Compound & Space group & Method & Remark & Result \\
\hline
Sc3In2N5 & I4/mmm & r2SCAN+D3(BJ) & - & hole mass (harmonic mean over directions) 0.494 m_e; shear modulus (Hill average) 139.1 GPa; Young's modulus (Hill average) 340.9 GPa; elastic constant C11 410.7 GPa; elastic constant C12 82.30 GPa \\
zincblende AlN & - & DFT (LDA) & doubtful & hole mass (harmonic mean over directions) 0.661 m_e \\